We ran r²SCAN+rVV10 on the reaction Mg-O + H2O → Mg-OH + H-O of one molecule with one Mg-O bond in non-crystalline MgSiO3 (at one 1.91 Å bond picked for a low transition state, with the attacked Mg bonded to 5 O, and the leaving O to 1 Si and 2 Mg at angles of 88° and 170° to the bond, in the product) (remark: a learned potential made the glass; other bonds change too; the attacked bond doesn't fully break) and found that its interatomic distance from the attacked Mg center to the leaving-group O is 2.15 Å, its Mg(attacked)–O(molecule) distance is 2.00 Å, its distance between the O of the molecule and the transferred H is 2.83 Å and its O···H distance (leaving atom to transferred atom) is 0.98 Å.